Within r2SCAN+D3(BJ), P2S3 in P21/c is found to have a density of 2.324 g/cm³, a mean distance to the nearest neighbour of 2.124 Å, a lattice constant a of 4.379 Å, a lattice constant b of 9.600 Å, a lattice constant c of 11.56 Å and a β of the conventional cell of 111.7 °. AsSeBr in P21/m was studied in r2SCAN+D3(BJ), where its density equals 4.858 g/cm³, its mean distance to the nearest neighbour equals 2.598 Å, its lattice constant a equals 6.374 Å, its lattice constant b equals 3.784 Å, its lattice constant c equals 6.628 Å and its β of the conventional cell equals 91.08 °. Within r²SCAN, AuAgIn3Sn in Pmm2 is found to have a density of 8.727 g/cm³, a mean distance to the nearest neighbour of 2.868 Å, a mean distance from In to its 4 nearest neighbours of 2.872 Å and a mean distance from Sn to its 4 nearest neighbours of 2.879 Å. CsK3Pb4O6 in R3 was studied in r²SCAN, where its density equals 6.002 g/cm³, its mean distance to the nearest neighbour equals 2.384 Å, its lattice constant a equals 12.26 Å, its lattice constant c equals 7.496 Å, its mean distance from K to its 6 nearest neighbours equals 2.922 Å and its mean distance from Cs to its 6 nearest neighbours equals 3.087 Å. Within r²SCAN, ilmenite zinc metastannate is found to have a density of 6.763 g/cm³, a mean distance to the nearest neighbour of 2.030 Å, a lattice constant a of 5.299 Å and a mean distance from the Sn site to its 6 nearest neighbours of 2.078 Å. In experiments on it, a = 5.284, c = 14.091 Å (ilmenite, powder X-ray diffraction). gallium arsenate in Cmmm was studied in r²SCAN, where its density equals 6.056 g/cm³, its mean distance to the nearest neighbour equals 1.841 Å, its lattice constant a equals 6.106 Å, its lattice constant b equals 6.511 Å, its lattice constant c equals 2.878 Å and its mean distance from the Ga site to its 6 nearest neighbours equals 1.959 Å. In the lab, GaAsO4 (hexagonal, P3121) shows a density of 4.2 g/cm³. B3 beryllium sulfide ((001) plane strained biaxially by +3%) was studied in r²SCAN, where its density equals 2.278 g/cm³, its mean distance to the nearest neighbour equals 2.136 Å, its shortest distance from Be to its first shell of neighbours equals 2.136 Å, its longest distance from Be to its first shell of neighbours equals 2.136 Å and its strain normal to the (001) plane equals -2.440 %. In the lab, unstrained BeS (cubic, F-43m) shows a density of 2.36 g/cm³ (298 K). Within r²SCAN, BeCaSnSiP4 in I-4 is found to have a density of 2.986 g/cm³, a mean distance to the nearest neighbour of 2.363 Å, a lattice constant a of 5.545 Å, a lattice constant c of 11.57 Å and a mean distance from the Ca site to its 4 nearest neighbours of 2.695 Å. Cu3TaS3Se in R3m was studied in r²SCAN, where its density equals 5.354 g/cm³, its mean distance to the nearest neighbour equals 2.333 Å, its lattice constant a equals 7.896 Å, its lattice constant c equals 9.421 Å and its mean distance from the Ta site to its 4 nearest neighbours equals 2.339 Å. Within r²SCAN, Ba3La3YO9 in R3 is found to have a density of 5.747 g/cm³, a mean distance to the nearest neighbour of 2.384 Å, a lattice constant a of 6.287 Å, a lattice constant c of 26.88 Å, a mean distance from Y to its 6 nearest neighbours of 2.324 Å and a mean distance from La to its 6 nearest neighbours of 2.445 Å. Ba3SrAg4Te6 in Cm was studied in HSE, where its density equals 6.082 g/cm³, its mean distance to the nearest neighbour equals 3.038 Å, its lattice constant a equals 17.22 Å, its lattice constant b equals 4.651 Å, its lattice constant c equals 13.62 Å and its β of the conventional cell equals 121.9 °. Pb3HgTe4 in Cmmm was studied in GGA-PBEsol, where its density equals 8.702 g/cm³, its mean distance to the nearest neighbour equals 3.130 Å, its lattice constant a equals 8.911 Å, its lattice constant b equals 12.69 Å, its lattice constant c equals 4.497 Å and its mean distance from the Hg site to its 6 nearest neighbours equals 3.094 Å. Within r²SCAN, MgSiAsP in I212121 is found to have a density of 2.977 g/cm³, a mean distance to the nearest neighbour of 2.359 Å, a lattice constant a of 5.779 Å, a lattice constant b of 5.854 Å, a lattice constant c of 10.44 Å and a mean distance from the Mg site to its 4 nearest neighbours of 2.581 Å. SrPdIn in C2/m was studied in r²SCAN, where its density equals 6.629 g/cm³, its mean distance to the nearest neighbour equals 2.913 Å, its lattice constant a equals 11.07 Å, its lattice constant b equals 4.558 Å, its lattice constant c equals 7.640 Å and its β of the conventional cell equals 126.6 °. Within r²SCAN, Ti2Si in P63/mmc is found to have a density of 4.581 g/cm³, a mean distance to the nearest neighbour of 2.586 Å, a lattice constant a of 4.421 Å, a lattice constant c of 5.304 Å and a shortest distance from Ti to another atom of 2.552 Å. Within r²SCAN, K2Te5 in C2/m is found to have a density of 4.471 g/cm³, a mean distance to the nearest neighbour of 3.064 Å, a lattice constant a of 11.23 Å, a lattice constant b of 9.067 Å, a lattice constant c of 5.816 Å and a β of the conventional cell of 116.1 °. Within r²SCAN, MgZnIn4O8 in R3m is found to have a density of 6.369 g/cm³, a mean distance to the nearest neighbour of 2.077 Å, a lattice constant a of 6.344 Å, a lattice constant c of 15.19 Å and a mean distance from the In site to its first shell of neighbours of 2.154 Å. PbMg3SeTe3 in P3m1 was studied in HSE, where its density equals 4.454 g/cm³, its mean distance to the nearest neighbour equals 2.756 Å, its lattice constant a equals 4.519 Å, its lattice constant c equals 15.64 Å and its mean distance from the Pb site to its 4 nearest neighbours equals 3.141 Å. Rh2ZnGe in Fm-3m was studied in r²SCAN, where its density equals 10.60 g/cm³, its mean distance to the nearest neighbour equals 2.596 Å, its lattice constant a equals 5.996 Å and its mean distance from the Rh site to its 8 nearest neighbours equals 2.596 Å. CaPN in P21/m was studied in GGA-PBEsol, where its density equals 2.896 g/cm³, its mean distance to the nearest neighbour equals 1.868 Å, its lattice constant a equals 5.034 Å, its lattice constant b equals 3.650 Å, its lattice constant c equals 5.410 Å and its β of the conventional cell equals 101.0 °. Within r²SCAN, Co2WSi6 in C222 is found to have a density of 7.028 g/cm³, a mean distance to the nearest neighbour of 2.400 Å, a lattice constant a of 4.471 Å, a lattice constant b of 7.557 Å, a lattice constant c of 6.577 Å and a mean distance from the Co site to its 10 nearest neighbours of 2.541 Å. Within GGA-PBEsol, Sr2Cu in Fm-3m is found to have a density of 3.773 g/cm³, a mean distance to the nearest neighbour of 3.244 Å, a lattice constant a of 7.491 Å and a mean distance from the Cu site to its 8 nearest neighbours of 3.244 Å. BaZnOSe in P3m1 was studied in r²SCAN, where its density equals 5.386 g/cm³, its mean distance to the nearest neighbour equals 2.216 Å, its lattice constant a equals 4.148 Å, its lattice constant c equals 6.159 Å and its mean distance from the Se site to its 3 nearest neighbours equals 2.550 Å. Within r²SCAN, NbCu2 in P6/mmm is found to have a density of 8.989 g/cm³, a mean distance to the nearest neighbour of 2.502 Å, a lattice constant a of 4.259 Å, a lattice constant c of 2.587 Å and a mean distance from the Cu site to its 11 nearest neighbours of 2.656 Å. TaMnCrS6 in Cm was studied in r2SCAN+rVV10, where its density equals 4.648 g/cm³, its mean distance to the nearest neighbour equals 2.352 Å, its lattice constant a equals 12.95 Å, its lattice constant b equals 3.415 Å, its lattice constant c equals 8.098 Å and its β of the conventional cell equals 106.7 °. Within r²SCAN, Ga4BSb5 in I-4 is found to have a density of 5.672 g/cm³, a mean distance to the nearest neighbour of 2.474 Å, a lattice constant a of 9.392 Å, a lattice constant c of 5.964 Å and a mean distance from the Sb site to its first shell of neighbours of 2.474 Å. Zr3SSe5 in P3m1 was studied in r2SCAN+D3(BJ), where its density equals 5.160 g/cm³, its mean distance to the nearest neighbour equals 2.661 Å, its lattice constant a equals 3.766 Å, its lattice constant c equals 18.35 Å and its mean distance from the Zr site to its 6 nearest neighbours equals 2.668 Å. Pd3Zn in Pm-3m (+0.75% biaxial strain in the (001) plane) was studied in r²SCAN, where its density equals 10.98 g/cm³, its mean distance to the nearest neighbour equals 2.731 Å, its shortest distance from Zn to its first shell of neighbours equals 2.731 Å, its longest distance from Zn to its first shell of neighbours equals 2.758 Å and its strain normal to the (001) plane equals -1.268 %. Sc2TiN3 in Immm was studied in r²SCAN, where its density equals 4.683 g/cm³, its mean distance to the nearest neighbour equals 2.171 Å, its lattice constant a equals 3.100 Å, its lattice constant b equals 4.401 Å, its lattice constant c equals 9.346 Å and its mean distance from the Ti site to its 6 nearest neighbours equals 2.163 Å. Within GGA-PBEsol, CrVCoSi in F-43m is found to have a density of 7.091 g/cm³, a mean distance to the nearest neighbour of 2.435 Å, a lattice constant a of 5.625 Å and a mean distance from the V site to its 8 nearest neighbours of 2.435 Å. Within r²SCAN, PdNiCu4 in P4/mmm is found to have a density of 9.778 g/cm³, a mean distance to the nearest neighbour of 2.487 Å, a lattice constant a of 2.675 Å, a lattice constant c of 9.954 Å and a mean distance from the Pd site to its 12 nearest neighbours of 2.642 Å. Within r²SCAN, Hf3NbCN3 in Pm-3m is found to have a density of 12.21 g/cm³, a mean distance to the nearest neighbour of 2.263 Å, a lattice constant a of 4.527 Å and a mean distance from the Nb site to its 6 nearest neighbours of 2.263 Å.